Calculated properties

* clean Cu(100), ordered monolayer of the carboxylic acid C7H6O2 (R-COOH → RCOO* + ½ H2, R = phenyl), coverage 5.26 molecules nm⁻², 2 per surface cell: rev-vdW-DF2 (remark: this kind of calculation missed its lab check) monolayer thickness (from the uncoated surface's top atom to the molecules', not counting H) 6.7 Å
* clean Au(111), ordered monolayer of the thiol C6HF5S (R-SH → RS* + ½ H2, R = pentafluorophenyl), coverage 3.92 molecules nm⁻², 2 per surface cell: rev-vdW-DF2 (remark: this kind of calculation missed its lab check; without the metal adatoms that real thiolates bind; without the herringbone reconstruction) monolayer thickness (from the uncoated surface's top atom to the molecules', not counting H) 7.0 Å
* bare monoclinic HfO2(-111), ordered monolayer of the carboxylic acid C9H18O2 (R-COOH → RCOO* + H*, R = octyl, H* on a surface anion), 2.29 molecules per nm², 1 per cell: rev-vdW-DF2 (remark: this kind of calculation missed its lab check) monolayer thickness (from the uncoated surface's top atom to the molecules', not counting H) 4.6 Å
* clean Mo(110), ordered monolayer of the thiol C6H5F9S (R-SH → RS* + ½ H2, R = 1H,1H,2H,2H-perfluorohexyl), coverage 2.38 molecules nm⁻², 1 per surface cell: rev-vdW-DF2 (remark: this kind of calculation missed its lab check) monolayer thickness (from the uncoated surface's top atom to the molecules', not counting H) 7.6 Å
* adsorbate-free Cu2O(111), ordered monolayer of the carboxylic acid C12H24O3 (R-COOH → RCOO* + H*, R = 11-hydroxyundecyl, H* on a surface anion), coverage 4.84 molecules nm⁻², 3 per surface cell: rev-vdW-DF2 (remark: this kind of calculation missed its lab check; a non-stoichiometric surface may be more stable; not every molecule is bonded to the surface; protons moved, so the layer isn't quite the equation's product; includes a rearrangement of the surface) monolayer thickness (from the uncoated surface's top atom to the molecules', not counting H) 14.9 Å
* clean Co(0001), ordered monolayer of the alkyne C14H26 (R-C≡CH → RCC* + ½ H2, R = dodecyl), coverage 5.44 molecules nm⁻², 2 per surface cell: rev-vdW-DF2 (remark: this kind of calculation missed its lab check) monolayer thickness (from the uncoated surface's top atom to the molecules', not counting H) 15.8 Å
* α-cristobalite SiO2(101) with 4.9 single silanols per nm², ordered monolayer of the silanetriol C11H27NO3Si (O-H* + R-Si(OH)3 → O-Si(OH)2R* + H2O, R = 11-aminoundecyl), 4.9 molecules per nm², 2 per cell: rev-vdW-DF2 (remark: this kind of calculation missed its lab check; the silanes aren't cross-linked) monolayer thickness (from the uncoated surface's top atom to the molecules', not counting H) 14.9 Å
* bare (0001)-oriented α-Al2O3 substrate, ordered monolayer of the thiol C6H6S (R-SH → RS* + H*, R = phenyl, H* on a surface anion), coverage 3.41 molecules nm⁻², 2 per surface cell: rev-vdW-DF2 (remark: this kind of calculation missed its lab check) monolayer thickness (from the uncoated surface's top atom to the molecules', not counting H) 4.9 Å
* bare monoclinic WO3(001), ordered monolayer of the thiol C11H22S (R-SH → RS* + H*, R = undec-10-enyl, H* on a surface anion), 3.69 molecules per nm², 2 per cell: rev-vdW-DF2 (remark: this kind of calculation missed its lab check; protons moved, so the layer isn't quite the equation's product) monolayer thickness (from the uncoated surface's top atom to the molecules', not counting H) 9.5 Å
* clean W(110), ordered monolayer of the phosphonic acid C12H27O3P (R-PO(OH)2 → RPO3H* + ½ H2, R = dodecyl), coverage 4.04 molecules nm⁻², 2 per surface cell: rev-vdW-DF2 (remark: this kind of calculation missed its lab check) monolayer thickness (from the uncoated surface's top atom to the molecules', not counting H) 14.3 Å
* clean Ir(111), ordered monolayer of the carboxylic acid C19H38O2 (R-COOH → RCOO* + ½ H2, R = octadecyl), coverage 3.93 molecules nm⁻², 1 per surface cell: rev-vdW-DF2 (remark: this kind of calculation missed its lab check) monolayer thickness (from the uncoated surface's top atom to the molecules', not counting H) 18.8 Å
* 2×1 reconstruction of Si(100) with one H at each end of every dimer, ordered monolayer of the alkene C13H27N (Si-H* + R-CH=CH2 → Si-CH2CH2R*, R = 11-aminoundecyl), coverage 3.38 molecules nm⁻², 2 per surface cell: rev-vdW-DF2 (remark: this kind of calculation missed its lab check) monolayer thickness (from the uncoated surface's top atom to the molecules', not counting H) 10.7 Å
* clean Ta(110), ordered monolayer of the phosphonic acid C8H19O3P (R-PO(OH)2 → RPO3H* + ½ H2, R = octyl), coverage 5.21 molecules nm⁻², 2 per surface cell: rev-vdW-DF2 (remark: this kind of calculation missed its lab check) monolayer thickness (from the uncoated surface's top atom to the molecules', not counting H) 12.7 Å
* clean TiO2 anatase (101), ordered monolayer of the sulfonic acid C4H10O3S (R-SO3H → RSO3* + H*, R = butyl, H* on a surface anion), coverage 3.45 molecules nm⁻², 2 per surface cell: rev-vdW-DF2 (remark: this kind of calculation missed its lab check) monolayer thickness (from the uncoated surface's top atom to the molecules', not counting H) 5.9 Å